Calculated properties

With r2SCAN, we obtain for a single H atom inserted into amorphous Ti₄₂Si₈N₅₀ (mean over cells, most stable site half filled in equilibrium with ideal H2 gas) (remark: not checked against measurements; the glass itself settled at a site, which makes this unsure; a learned potential made the glass) a log10 of the gas pressure in bar at 25 °C of -14.8, a log10 of the gas pressure in bar at 100 °C of -10.5 and a log10 of the gas pressure in bar at 400 °C of -2.7. With PBEsol on rescaled r2SCAN geometries, we obtain for a single H atom inserted into amorphous WN (mean over cells, most stable site half filled in equilibrium with ideal H2 gas) (remark: not checked against measurements; a learned potential made the glass) a log10 of the gas pressure in bar at 25 °C of -3.5, a log10 of the gas pressure in bar at 100 °C of -1.4 and a log10 of the gas pressure in bar at 400 °C of 2.4. With RPBE on rescaled r2SCAN geometries, we obtain for an extra F atom in amorphous Ti42Si8N50 (mean over cells, most stable site half filled in equilibrium with ideal F2 gas) (remark: not checked against measurements; a most stable site has a host atom moved to another place, and a lower one may have been missed; a learned potential made the glass) a log10 of the gas pressure in bar at 25 °C of -126.2, a log10 of the gas pressure in bar at 100 °C of -99.1 and a log10 of the gas pressure in bar at 400 °C of -51.3. Calculations on a single O atom inserted into amorphous TaC (mean over cells, most stable site half filled in equilibrium with ideal triplet O2 gas) with RPBE on rescaled r2SCAN geometries (remark: not checked against measurements; the glass itself settled at a site, which makes this unsure; a most stable site has a host atom moved to another place, and a lower one may have been missed; a learned potential made the glass) yield a log10 of the gas pressure in bar at 25 °C of -97.4, a log10 of the gas pressure in bar at 100 °C of -75.9 and a log10 of the gas pressure in bar at 400 °C of -37.9. Calculations on a single N atom inserted into amorphous Ru₅₀Ta₅₀ (mean over cells, most stable site half filled in equilibrium with ideal N2 gas) with PBEsol on rescaled r2SCAN geometries (remark: not checked against measurements; a learned potential made the glass) yield a log10 of the gas pressure in bar at 25 °C of -61.7, a log10 of the gas pressure in bar at 100 °C of -47.4 and a log10 of the gas pressure in bar at 400 °C of -22.3. With r2SCAN, we obtain for a single F atom inserted into amorphous TiN (mean over cells, most stable site half filled in equilibrium with ideal F2 gas) (remark: not checked against measurements; a cell of the glass isn't fully settled; a most stable site has a host atom moved to another place, and a lower one may have been missed; a learned potential made the glass) a log10 of the gas pressure in bar at 25 °C of -146.5, a log10 of the gas pressure in bar at 100 °C of -115.4 and a log10 of the gas pressure in bar at 400 °C of -60.3. With PBEsol on rescaled r2SCAN geometries, we obtain for a single Cl atom inserted into amorphous MoN (mean over cells, most stable site half filled in equilibrium with ideal Cl2 gas) (remark: not checked against measurements; a site's energy may be too low, if the glass itself settled; a most stable site has a host atom moved to another place, and a lower one may have been missed; the glass itself settled at a site, which makes this unsure; a learned potential made the glass) a log10 of the gas pressure in bar at 25 °C of -24.7, a log10 of the gas pressure in bar at 100 °C of -17.9 and a log10 of the gas pressure in bar at 400 °C of -5.9. Calculations on a single N atom inserted into amorphous TiSi (mean over cells, most stable site half filled in equilibrium with ideal N2 gas) with PBEsol on rescaled r2SCAN geometries (remark: not checked against measurements; a site's energy may be too low, if the glass itself settled; a learned potential made the glass) yield a log10 of the gas pressure in bar at 25 °C of -72.0, a log10 of the gas pressure in bar at 100 °C of -55.7 and a log10 of the gas pressure in bar at 400 °C of -26.9. With PBEsol on rescaled r2SCAN geometries, we obtain for an extra Cl atom in amorphous TaN (mean over cells, most stable site half filled in equilibrium with ideal Cl2 gas) (remark: not checked against measurements; a most stable site has a host atom moved to another place, and a lower one may have been missed; the glass itself settled at a site, which makes this unsure; a learned potential made the glass) a log10 of the gas pressure in bar at 25 °C of -20.2, a log10 of the gas pressure in bar at 100 °C of -14.2 and a log10 of the gas pressure in bar at 400 °C of -3.7. Calculations on a single H atom inserted into amorphous W₂N (mean over cells, most stable site half filled in equilibrium with ideal H2 gas) with RPBE on rescaled r2SCAN geometries (remark: not checked against measurements; the glass itself settled at a site, which makes this unsure; a learned potential made the glass) yield a log10 of the gas pressure in bar at 25 °C of 3.6, a log10 of the gas pressure in bar at 100 °C of 4.2 and a log10 of the gas pressure in bar at 400 °C of 5.5. With r2SCAN, we obtain for a single H atom inserted into amorphous Cu₅₀Zr₅₀ (mean over cells, most stable site half filled in equilibrium with ideal H2 gas) (remark: this method missed its lab check on diffusion barriers; a learned potential made the glass) a log10 of the gas pressure in bar at 25 °C of -24.1, a log10 of the gas pressure in bar at 100 °C of -17.9 and a log10 of the gas pressure in bar at 400 °C of -6.7. Calculations on an extra O atom in amorphous Ti35Al15N50 (mean over cells, most stable site half filled in equilibrium with ideal triplet O2 gas) with RPBE on rescaled r2SCAN geometries (remark: not checked against measurements; a most stable site has a host atom moved to another place, and a lower one may have been missed; a learned potential made the glass) yield a log10 of the gas pressure in bar at 25 °C of -138.4, a log10 of the gas pressure in bar at 100 °C of -108.7 and a log10 of the gas pressure in bar at 400 °C of -56.1.